## rhombohedral Sn2Si7C [R3m, #160], +0.75% biaxial strain parallel to (0001)
DFT (r2SCAN) results
computed E_gap: 0.00 eV

## rhombohedral InAl4P3As2 [R3m, #160], external pressure of 3 GPa
DFT (r2SCAN) results
computed E_gap: 1.42 eV

## hexagonal SrAgSi [P6_3/mmc, #194], using the SrCuSi cell parameters
DFT (r2SCAN) results
computed E_gap: 0.00 eV

## VNO [P21/c]
DFT (r2SCAN) results
computed E_gap: 0.68 eV

## B2 PdLi
HSEsol results
computed E_gap: 0.00 eV

## rhombohedral Zn3Hg2Te5 [R3m, #160], using the Cd3Hg2Te5 cell parameters
hybrid DFT (HSE06) results
computed E_gap: 0.55 eV

## monoclinic SrTiF5 [C2/c, #15]
r2SCANh results
computed E_gap: 2.36 eV

## orthorhombic Mo2AlRh [Cmmm, #65]
hybrid DFT (HSE06) results
computed E_gap: 0.00 eV